Relaxed structures from a DFT study of these cases:
- a Ga vacancy with added H near the interface of amorphous HfO2 on amorphous InGaZnO4
- a Ga vacancy near the interface of amorphous HfO2 on amorphous InGaZnO4

They can include metastable forms and reference structures, such as a clean host or a free molecule. Learned potentials proposed many of the starting structures, and made any amorphous part.

A periodic cell (Ga19Hf40In20O160Zn20, charge -1), relaxed in HSE06:
259
Lattice="11 0 0 0 11 0 0 0 26.3517" pbc="T T T"
O 7.974 1.098 0.021
O 6.035 8.455 0.114
O 4.338 5.796 0.339
In 1.659 9.387 0.3
O 5.166 0.182 0.472
O 3.392 8.359 0.636
Ga 0.783 4.33 0.716
O 10.29 5.585 0.794
In 9.65 2.027 0.983
Zn 5.147 2.102 1.063
O 0.082 7.962 1.224
O 7.699 9.808 1.463
O 7.151 5.418 1.638
Zn 6.859 7.446 1.601
In 4.839 9.646 1.787
Zn 7.259 0.639 1.989
In 1.899 1.073 1.973
O 0.651 2.784 1.952
O 1.75 5.398 1.961
In 3.569 6.645 2.04
In 9.657 9.469 2.002
O 0.742 10.287 1.966
Ga 8.969 5.511 2.155
O 3.606 2.251 2.33
O 6.612 2.474 2.318
O 8.604 7.399 2.47
O 9.18 3.677 2.612
Ga 0.62 6.795 2.592
O 9.212 0.873 2.753
O 5.216 7.818 2.763
O 3.248 10.56 2.825
Zn 3.018 3.942 3.007
Zn 6.178 4.226 2.959
O 2.014 7.819 3.181
O 4.542 5.127 3.32
O 5.87 10.941 3.279
O 10.369 5.903 3.624
Ga 1.801 9.651 3.621
Zn 4.272 1.038 3.836
Zn 8.127 2.416 3.833
In 10.986 3.813 3.766
O 10.058 9.238 4.046
O 1.211 0.533 4.196
O 1.847 4.042 4.526
In 8.809 7.561 4.636
In 10.158 0.258 4.697
In 5.468 7.049 4.676
Ga 6.654 10.343 4.821
O 7.234 5.95 4.937
O 6.729 3.184 4.986
O 6.972 8.587 4.961
O 10.141 2.495 5.127
O 8.076 0.485 5.327
O 3.57 6.441 5.35
O 2.394 9.451 5.373
O 3.643 2.119 5.495
O 5.302 0 5.892
In 3.259 4.425 5.948
Zn 5.445 2.031 6.146
In 2.052 0.537 6.155
Ga 7.025 4.559 6.159
Ga 2.841 7.883 6.213
O 9.659 7.45 6.524
O 0.053 10.6 6.617
Ga 10.684 3.046 6.821
O 4.633 8.266 6.772
O 5.348 4.839 6.98
Ga 7.982 0.963 7.135
O 0.025 4.787 7.101
Zn 0.057 8.693 7.087
Ga 4.704 10.022 7.324
O 1.071 1.948 7.506
O 8.285 4.673 7.475
O 1.589 7.559 7.468
O 6.624 2.046 7.633
Ga 9.599 5.96 7.582
O 9.335 2.158 7.746
Zn 5.553 6.854 7.689
O 3.013 10.599 7.814
O 2.818 4.546 7.943
O 8.64 10.544 8.068
In 10.547 0.453 8.521
Zn 1.298 5.854 8.452
O 7.222 7.221 8.566
O 5.857 10.319 8.651
Zn 2.247 2.843 8.785
Ga 4.788 4.301 8.814
O 4.21 2.556 9.067
In 7.493 9.165 9.123
O 10.342 6.349 9.205
Zn 5.749 1.231 9.302
In 8.27 3.369 9.253
O 4.625 6.183 9.278
O 0.42 9.6 9.341
Ga 2.25 10.018 9.416
O 6.452 4.407 9.806
O 3.442 8.758 10.056
O 10.123 1.45 10.247
O 7.315 1.866 10.351
O 1.99 5.93 10.381
In 6.516 6.402 10.45
O 2.073 0.469 10.468
Ga 3.448 6.961 10.477
O 1.747 3.057 10.673
O 8.786 9.552 10.725
O 9.21 4.251 10.903
O 6.228 8.56 10.93
O 5.016 0.443 10.967
Ga 9.877 6.073 10.972
Ga 10.622 9.284 11.032
Ga 4.771 9.691 11.141
In 3.51 1.791 11.253
In 8.615 0.645 11.441
Zn 0.615 1.362 11.507
Ga 1.581 4.608 11.609
O 8.191 6.703 11.618
O 4.685 3.386 11.737
Zn 6.601 3.114 11.788
O 10.851 7.651 11.753
O 4.538 6.478 11.937
O 10.614 10.696 12.248
O 0.079 5.304 12.398
In 7.844 8.631 12.532
O 3.909 9.365 12.708
Ga 4.441 4.839 12.83
O 7.377 10.64 12.89
O 8.102 2.178 12.951
In 9.634 3.636 12.951
O 0.393 2.527 13.134
O 2.607 4.332 13.147
O 2.973 1.229 13.279
O 6.306 4.481 13.361
Zn 4.831 7.872 13.423
Hf 10.82 6.983 13.839
Zn 7.375 6.067 13.876
O 9.486 8.448 13.911
O 9.21 5.445 14.008
O 6.635 7.796 13.987
Zn 10.337 10.166 14.098
Zn 3.295 10.412 14.132
Hf 2.099 2.658 14.23
O 1.866 7.26 14.417
Hf 7.362 0.823 14.461
O 4.432 5.597 14.651
O 1.225 8.546 14.681
O 6.053 2.21 15.176
O 8.997 0.278 15.304
O 9.398 2.986 15.336
O 4.282 8.514 15.273
O 0.568 10.973 15.321
Hf 5.643 4.144 15.419
O 3.677 3.017 15.665
O 6.048 10.745 15.672
O 10.64 6.307 15.819
O 7.234 5.35 15.861
Hf 3.477 6.799 15.948
O 1.091 2.468 15.994
O 3.23 10.987 15.958
Hf 9.284 4.794 16.064
Hf 10.337 1.411 16.33
O 2.15 5.349 16.374
Hf 4.653 1.261 16.481
Hf 5.8 8.927 16.563
Hf 1.203 9.776 16.788
O 7.488 7.969 16.975
O 5.029 6.993 17.275
O 2.344 7.943 17.295
O 5.566 4.165 17.415
O 10.98 4.376 17.418
O 10.766 8.318 17.353
Hf 2.02 3.555 17.457
Hf 0.732 6.466 17.541
O 10.673 10.846 17.726
O 8.477 4.731 17.911
Hf 6.804 5.976 18.019
O 5.866 1.358 18.084
O 9.452 2.034 18.091
O 3.511 2.266 18.168
Hf 8.958 8.695 18.224
O 5.128 9.637 18.345
O 2.277 10.427 18.361
O 7.989 10.431 18.541
O 2.143 5.223 18.815
O 1.097 2.404 18.908
Hf 3.389 8.707 19.124
Hf 5.256 3.178 19.191
Hf 10.005 3.765 19.151
O 8.109 7.153 19.245
O 10.602 6.102 19.291
Hf 9.694 0.475 19.485
O 5.809 5.306 19.644
Hf 2.509 1.021 19.674
Hf 6.377 0.25 19.766
O 1.566 7.874 19.79
O 9.952 9.158 19.954
O 6.861 2.463 20.193
O 4.543 1.304 20.352
O 8.659 4.672 20.399
Hf 1.339 5.825 20.505
O 0.521 0.258 20.575
O 9.727 2.216 20.603
O 4.259 7.646 20.587
O 3.019 10.026 20.636
O 4.176 3.831 20.786
O 8.143 0.186 20.9
O 0.324 4.149 20.895
Hf 9.234 6.529 20.892
Hf 0.687 9.228 21.096
O 6.017 9.91 21.399
O 2.263 2.038 21.482
Hf 4.684 5.744 21.512
Hf 7.621 3.564 21.721
O 0.082 7.062 21.794
Hf 0.331 2.278 21.855
O 8.008 7.796 21.867
O 2.578 6.02 22.032
O 6.512 5.232 22.206
Hf 4.142 2.363 22.329
Hf 4.193 9.275 22.263
Hf 7.951 9.752 22.332
O 2.068 8.767 22.605
O 10.118 9.553 22.58
O 8.892 5.476 22.776
O 4.11 0.271 22.853
O 6.229 2.469 22.891
O 5.084 7.416 23.041
O 8.879 2.781 23.136
O 4.154 4.302 23.194
O 0.574 0.831 23.456
Hf 7.234 6.719 23.524
Hf 1.524 7.045 23.459
O 0.449 3.397 23.556
O 8.536 0.092 23.974
O 7.213 8.789 24.055
O 3.247 2.132 24.317
Hf 9.715 4.402 24.299
Hf 10.417 10.41 24.39
Hf 7.443 1.938 24.472
O 4 9.32 24.475
O 6.154 0.345 24.599
O 0.095 6.031 24.558
O 2.937 6.412 24.686
Hf 4.153 0.285 24.896
O 5.902 5.907 24.864
O 0.645 8.64 24.938
Hf 1.196 2.061 24.996
Hf 3.91 4.393 25.149
O 8.524 6.443 25.139
O 8.094 3.7 25.328
Hf 4.59 7.465 25.259
Hf 7.317 10.013 25.749
O 5.406 3.186 25.841
Hf 10.16 7.275 25.837
O 9.3 9.221 25.82
O 10.851 0.73 25.949
O 10.643 3.28 25.927
O 2.17 3.731 25.995
O 2.401 0.404 26.167
Zn 6.717 4.737 26.229

A periodic cell (Ga19Hf40In20O160Zn20, charge -1), relaxed in HSE06:
259
Lattice="11 0 0 0 11 0 0 0 26.3517" pbc="T T T"
O 7.9 1.082 0.054
O 6.004 8.411 0.132
In 1.682 9.328 0.258
O 5.183 0.116 0.448
O 4.323 5.702 0.411
Ga 0.792 4.326 0.709
O 3.379 8.27 0.661
O 10.287 5.559 0.799
In 9.588 2.064 0.941
Zn 5.184 2.045 1.03
O 0.122 7.931 1.195
O 7.626 9.79 1.51
Zn 6.87 7.425 1.599
O 7.101 5.382 1.727
In 4.844 9.584 1.773
In 1.858 1.043 1.883
In 9.654 9.515 1.909
O 0.733 10.264 1.884
Zn 7.248 0.618 2.045
O 0.676 2.801 1.952
O 1.739 5.374 1.989
Ga 8.948 5.479 2.141
In 3.576 6.574 2.135
O 3.592 2.192 2.213
O 6.581 2.435 2.352
O 8.645 7.385 2.38
O 9.182 3.652 2.602
Ga 0.609 6.793 2.575
O 9.234 0.841 2.682
O 3.223 10.52 2.714
O 5.228 7.765 2.777
Zn 2.937 3.816 2.935
Zn 6.128 4.183 3.05
O 1.99 7.807 3.2
O 5.817 10.893 3.344
O 4.429 4.962 3.481
O 10.361 5.896 3.621
Ga 1.779 9.649 3.558
Zn 4.226 0.998 3.733
In 0.013 3.823 3.751
Zn 8.156 2.413 3.851
O 10.125 9.246 3.952
O 1.209 0.533 4.113
In 8.911 7.57 4.543
In 10.196 0.26 4.64
O 1.883 3.965 4.553
In 5.58 7.256 4.745
Ga 6.752 10.409 4.827
O 7.267 6.025 4.852
O 7.125 8.669 4.928
O 6.72 3.224 4.969
O 10.16 2.517 5.098
O 8.157 0.603 5.245
O 3.63 6.675 5.235
O 2.494 9.56 5.29
O 3.7 1.86 5.412
In 3.378 4.679 5.739
In 2.07 0.554 6.093
Ga 7.044 4.648 6.069
O 5.735 0.064 6.194
Zn 5.44 2.077 6.162
Ga 2.914 8.048 6.197
O 9.732 7.465 6.431
O 0.057 10.6 6.584
O 4.739 8.374 6.748
Ga 10.706 3.046 6.794
O 5.37 4.979 6.863
Ga 7.939 1.002 7.074
O 0.079 4.787 7.068
Zn 0.073 8.702 7.116
O 8.317 4.729 7.357
O 1.675 7.631 7.43
Ga 4.79 10.098 7.414
O 1.079 1.934 7.468
Ga 9.659 5.973 7.476
O 6.671 2.174 7.666
O 9.343 2.165 7.716
Zn 5.607 6.925 7.687
O 2.899 4.575 7.77
O 3.045 10.584 7.765
O 8.572 10.586 8.034
Zn 1.372 5.884 8.328
In 10.513 0.472 8.482
Zn 2.302 2.868 8.65
O 7.238 7.303 8.598
Ga 4.751 4.38 8.697
O 5.751 10.344 8.903
O 4.242 2.593 8.975
In 8.113 3.401 9.101
O 10.391 6.5 9.052
O 4.597 6.272 9.204
In 7.483 9.237 9.179
O 0.437 9.618 9.28
Zn 5.754 1.309 9.372
Ga 2.27 10.028 9.36
O 6.395 4.505 9.653
O 3.452 8.824 10.107
O 10.15 1.37 10.287
O 2.012 5.973 10.263
O 2.148 0.468 10.428
O 7.333 1.922 10.399
Ga 3.456 7.02 10.443
O 1.789 3.072 10.538
In 6.495 6.443 10.454
O 9.241 4.302 10.598
O 8.824 9.599 10.746
Ga 9.858 6.128 10.765
O 6.28 8.631 11.002
Ga 10.676 9.256 10.983
O 5.092 0.548 11.134
In 3.502 1.831 11.226
Ga 4.807 9.772 11.156
Ga 1.604 4.626 11.441
In 8.62 0.657 11.482
Zn 0.679 1.244 11.492
O 8.216 6.675 11.588
O 10.793 7.593 11.643
O 4.69 3.416 11.671
Zn 6.551 2.975 11.933
O 4.572 6.515 11.876
O 0.041 5.241 12.181
O 10.835 10.578 12.247
In 9.682 3.603 12.548
In 7.94 8.675 12.561
Ga 4.44 4.875 12.759
O 4.019 9.404 12.771
O 8.184 2.231 12.962
O 0.405 2.518 13.006
O 2.583 4.39 13.01
O 7.796 10.704 13.173
O 2.937 1.255 13.288
O 6.247 4.463 13.345
Zn 4.973 7.913 13.427
Hf 10.711 6.725 13.705
Zn 7.437 5.966 13.756
O 9.179 5.108 13.944
O 6.761 7.699 13.88
O 9.607 8.323 13.912
Zn 10.444 10.059 14.045
Hf 2.075 2.76 14.135
O 1.573 7.233 14.117
Zn 3.384 10.523 14.152
O 4.324 5.578 14.588
Hf 7.835 1.005 14.755
O 1.254 9.973 15.028
O 6.202 2.31 15.202
O 9.59 0.213 15.346
O 4.394 8.229 15.323
Hf 5.572 4.218 15.411
Hf 2.947 6.83 15.416
O 9.065 2.644 15.661
O 3.659 2.947 15.671
O 10.511 6.093 15.742
O 1.255 0.214 15.807
O 0.976 2.677 15.79
O 7.172 5.389 15.83
O 6.601 10.87 15.931
O 4.043 10.733 15.966
Hf 9.12 4.606 16.069
O 2.045 5.232 16.219
Hf 4.952 1.351 16.532
Hf 5.621 9.159 16.64
Hf 10.53 1.487 16.666
O 7.301 8.08 16.999
O 2.127 7.76 17.087
Hf 1.004 9.552 17.07
O 10.571 8.093 17.343
Hf 2.105 3.44 17.35
O 10.836 4.187 17.443
O 5.426 4.319 17.414
Hf 0.597 6.255 17.45
O 4.888 7.422 17.845
O 8.346 4.753 17.927
O 10.464 10.638 17.86
Hf 6.617 6.137 18.04
O 6.041 1.521 18.171
O 3.606 2.259 18.195
Hf 8.833 8.698 18.215
O 1.13 1.894 18.345
O 9.377 1.981 18.273
O 2.354 10.196 18.314
O 5.127 9.919 18.546
O 2.073 5.072 18.697
O 7.944 10.418 18.699
Hf 3.545 8.501 19.065
Hf 5.278 3.267 19.225
Hf 9.804 3.823 19.218
O 7.997 7.155 19.228
O 10.57 6.006 19.282
Hf 9.58 0.464 19.621
Hf 2.585 0.847 19.604
O 5.754 5.358 19.697
O 1.634 7.791 19.722
Hf 6.296 0.224 19.814
O 9.901 8.79 20.032
O 6.859 2.604 20.275
O 4.56 1.299 20.375
Hf 1.329 5.741 20.424
O 0.455 0.146 20.537
O 8.616 4.789 20.494
O 3.006 9.974 20.622
O 9.681 2.229 20.72
O 0.402 3.994 20.716
O 4.251 7.639 20.707
O 4.128 3.836 20.799
Hf 9.208 6.698 20.869
O 8.08 0.202 21.011
Hf 0.705 9.121 21.061
O 2.24 1.962 21.317
O 5.974 9.896 21.492
Hf 4.644 5.728 21.576
Hf 0.35 2.227 21.849
Hf 7.59 3.628 21.812
O 0.104 6.981 21.765
O 7.917 7.804 21.919
O 2.526 5.948 22
Hf 4.111 2.343 22.308
O 6.457 5.24 22.287
Hf 4.143 9.246 22.272
Hf 7.881 9.765 22.426
O 2.025 8.697 22.598
O 10.074 9.533 22.588
O 4.03 0.254 22.849
O 8.856 5.503 22.847
O 6.149 2.482 22.919
O 5.042 7.402 23.123
O 4.105 4.289 23.203
O 8.76 2.811 23.271
O 0.576 0.801 23.445
Hf 1.499 6.965 23.446
O 0.4 3.38 23.513
Hf 7.207 6.713 23.583
O 8.503 0.074 24.043
O 7.204 8.763 24.138
O 3.217 2.132 24.292
Hf 9.657 4.404 24.358
Hf 10.389 10.4 24.39
O 3.933 9.294 24.511
O 6.115 0.315 24.566
Hf 7.312 1.994 24.562
O 0.061 6.015 24.574
O 2.911 6.348 24.704
Hf 4.116 0.264 24.875
O 5.856 5.855 24.909
O 0.607 8.619 24.922
Hf 1.167 2.057 24.978
Hf 3.922 4.347 25.156
O 8.481 6.422 25.219
Hf 4.542 7.428 25.295
O 8.111 3.686 25.507
O 5.467 3.084 25.763
Hf 7.266 10.028 25.787
O 10.813 0.758 25.933
O 10.663 3.283 25.919
Hf 10.141 7.27 25.86
O 9.294 9.24 25.91
O 2.175 3.703 25.994
O 2.369 0.381 26.12
Zn 6.689 4.748 26.299

A periodic cell (Ga19Hf40In20O160Zn20, charge -2, net moment 1 μB), relaxed in HSE06:
259
Lattice="11 0 0 0 11 0 0 0 26.3517" pbc="T T T"
O 7.882 1.083 0.061
O 6.014 8.397 0.133
In 1.69 9.307 0.262
O 4.323 5.707 0.434
O 5.179 0.08 0.453
Ga 0.792 4.323 0.71
O 3.4 8.268 0.658
O 10.305 5.564 0.841
In 9.568 2.075 0.95
Zn 5.193 2.016 1.021
O 0.159 7.934 1.142
O 7.617 9.795 1.518
Zn 6.908 7.432 1.605
O 7.128 5.38 1.701
In 4.841 9.552 1.795
In 1.836 1.033 1.886
In 9.652 9.508 1.886
O 0.703 10.273 1.854
O 0.682 2.811 1.961
O 1.778 5.358 1.971
Zn 7.251 0.602 2.081
O 3.59 2.155 2.188
Ga 8.951 5.485 2.21
In 3.593 6.587 2.189
O 8.719 7.415 2.298
O 6.568 2.397 2.377
Ga 0.617 6.766 2.504
O 9.19 3.646 2.637
O 9.233 0.843 2.691
O 3.186 10.473 2.711
O 5.29 7.733 2.79
Zn 2.924 3.783 2.893
Zn 6.175 4.176 2.995
O 1.965 7.828 3.105
O 5.808 10.827 3.384
O 4.46 4.893 3.472
Ga 1.687 9.636 3.547
O 10.412 5.902 3.619
Zn 4.194 0.923 3.7
In 0.048 3.813 3.787
Zn 8.179 2.398 3.896
O 10.201 9.245 3.918
O 1.178 0.578 4.085
O 7.569 5.964 4.541
In 9.044 7.566 4.546
O 1.934 3.991 4.551
In 10.184 0.258 4.666
In 5.686 7.166 4.767
Ga 6.787 10.345 4.838
O 6.729 3.239 4.999
O 3.573 6.804 4.982
O 7.206 8.611 4.957
O 8.153 0.607 5.232
O 10.155 2.575 5.163
O 2.315 9.542 5.3
O 3.709 1.715 5.382
In 3.542 4.814 5.564
Ga 7.169 4.775 5.893
In 2.015 0.545 6.092
Zn 5.416 2.093 6.072
Ga 2.91 8.049 6.125
O 5.92 0.059 6.296
O 5.545 5.566 6.309
O 9.825 7.444 6.47
O 0.004 10.6 6.554
O 4.703 8.45 6.672
Ga 10.618 3.005 6.912
Ga 7.748 0.918 7.091
O 0.026 4.734 7.325
Zn 0.157 8.676 7.272
O 8.244 4.786 7.363
O 1.747 7.471 7.397
O 1.005 1.897 7.537
Ga 4.836 10.105 7.464
O 3.167 4.501 7.573
Ga 9.639 6.009 7.576
O 9.185 2.125 7.73
O 6.479 2.179 7.698
Zn 5.493 6.979 7.697
O 3.104 10.672 7.724
O 8.497 10.538 8.023
Zn 1.621 5.644 8.114
In 10.409 0.358 8.496
O 7.122 7.312 8.638
In 7.793 3.385 8.947
Zn 2.122 2.314 9.031
O 5.791 10.374 8.964
O 0.501 9.599 9.116
Ga 4.192 4.551 9.188
O 4.42 6.493 9.214
O 10.035 6.599 9.223
In 7.561 9.189 9.262
Ga 2.287 10.023 9.301
Zn 5.57 1.33 9.442
O 3.993 2.685 9.52
O 6.034 4.492 9.863
O 3.579 8.947 10.022
O 2.461 5.356 10.103
O 2.195 0.577 10.232
O 10.074 1.256 10.316
O 7.231 1.866 10.337
In 6.217 6.576 10.449
Ga 3.049 7.194 10.55
O 8.771 4.034 10.706
Ga 9.428 5.788 10.685
O 1.396 2.885 10.784
O 9.07 9.442 10.761
O 6.365 8.717 11.069
O 5.079 0.602 11.241
O 1.383 7.658 11.161
Ga 4.84 9.807 11.162
Ga 0.014 8.843 11.345
In 8.507 0.555 11.41
Zn 0.648 1.082 11.442
In 3.454 1.758 11.495
Ga 1.601 4.52 11.508
O 7.983 6.511 11.562
Zn 6.974 3.26 11.711
O 10.846 5.264 11.748
O 4.442 6.641 11.866
O 0.197 10.397 12.28
O 3.428 3.656 12.431
In 9.889 3.387 12.531
In 8.143 8.583 12.511
Ga 4.48 5.077 12.782
O 10.144 7.825 12.783
O 4.139 9.447 12.818
O 8.25 2.15 12.914
O 6.176 4.388 13.061
O 7.842 10.597 13.135
O 0.323 2.087 13.235
O 2.857 1.16 13.432
O 1.419 4.656 13.427
Zn 5.23 8.076 13.456
Zn 7.577 5.815 13.551
Hf 0.114 6.296 13.689
O 9.344 4.925 13.865
O 6.991 7.604 13.857
Zn 0.148 10.811 14.107
Hf 2.054 2.837 14.16
O 1.807 7.206 14.221
Zn 3.253 10.374 14.244
O 4.321 5.514 14.586
Hf 7.868 0.951 14.69
O 1.524 9.438 14.918
O 6.19 2.265 15.14
O 9.594 0.18 15.297
O 4.613 8.212 15.322
Hf 5.601 4.154 15.387
O 7.252 5.231 15.561
Hf 3.117 6.889 15.573
O 9.06 2.612 15.654
O 3.644 2.934 15.689
O 10.558 6.099 15.674
O 0.955 2.806 15.812
O 1.093 0.319 15.891
O 6.624 10.856 15.913
Hf 9.162 4.573 16.005
O 4.056 10.672 16.059
O 2.12 5.302 16.318
Hf 4.929 1.331 16.498
Hf 10.546 1.487 16.656
Hf 5.681 9.193 16.704
O 7.338 8.059 17.022
Hf 1.021 9.623 16.974
O 2.19 7.815 17.193
O 10.589 8.116 17.285
Hf 2.094 3.477 17.377
O 5.488 4.33 17.367
Hf 0.611 6.298 17.45
O 10.838 4.26 17.456
O 8.332 4.841 17.842
O 4.866 7.407 17.825
O 10.425 10.633 17.884
Hf 6.627 6.17 18.099
O 5.996 1.5 18.152
O 3.59 2.287 18.209
Hf 8.882 8.724 18.225
O 9.369 2.027 18.277
O 2.321 10.238 18.319
O 1.105 1.96 18.405
O 5.127 9.884 18.617
O 7.924 10.421 18.699
O 2.068 5.091 18.752
Hf 3.485 8.512 19.044
Hf 5.265 3.262 19.206
Hf 9.795 3.865 19.207
O 10.556 6.044 19.285
O 7.981 7.199 19.263
Hf 9.549 0.51 19.607
Hf 2.551 0.876 19.599
O 5.732 5.371 19.691
Hf 6.271 0.215 19.826
O 1.605 7.8 19.766
O 9.903 8.771 20.046
O 6.842 2.604 20.25
O 4.541 1.298 20.377
O 8.562 4.815 20.447
Hf 1.306 5.767 20.449
O 0.407 0.188 20.556
O 2.944 9.979 20.633
O 9.628 2.276 20.733
O 0.355 4.021 20.728
O 4.216 7.64 20.696
O 4.143 3.833 20.802
Hf 9.203 6.71 20.876
O 8.063 0.204 21.013
Hf 0.7 9.151 21.073
O 2.221 1.988 21.327
O 5.958 9.897 21.505
Hf 4.625 5.735 21.585
Hf 0.321 2.235 21.843
Hf 7.599 3.615 21.792
O 0.085 6.991 21.802
O 7.911 7.808 21.934
O 2.512 5.948 22.023
Hf 4.099 2.343 22.31
O 6.449 5.231 22.273
Hf 4.12 9.237 22.26
Hf 7.868 9.771 22.435
O 2.011 8.704 22.614
O 10.054 9.547 22.593
O 4.01 0.246 22.847
O 8.848 5.482 22.823
O 6.149 2.479 22.903
O 5.035 7.388 23.11
O 4.095 4.286 23.212
O 8.75 2.805 23.273
O 0.556 0.804 23.443
O 0.387 3.38 23.515
Hf 1.482 6.975 23.466
Hf 7.19 6.704 23.572
O 8.484 0.074 24.052
O 7.186 8.758 24.143
O 3.209 2.121 24.293
Hf 9.645 4.401 24.355
Hf 10.376 10.401 24.398
O 3.929 9.28 24.503
O 6.096 0.32 24.568
Hf 7.301 1.991 24.561
O 0.047 6.01 24.589
O 2.903 6.351 24.719
Hf 4.098 0.251 24.871
O 5.837 5.844 24.902
O 0.585 8.616 24.916
Hf 1.156 2.056 24.975
Hf 3.922 4.352 25.17
O 8.469 6.383 25.202
Hf 4.539 7.426 25.311
O 8.112 3.67 25.512
O 5.466 3.08 25.767
Hf 7.241 10.031 25.795
O 10.792 0.77 25.93
O 10.654 3.289 25.925
Hf 10.116 7.261 25.869
O 9.273 9.234 25.911
O 2.171 3.698 25.989
O 2.353 0.365 26.109
Zn 6.706 4.762 26.281
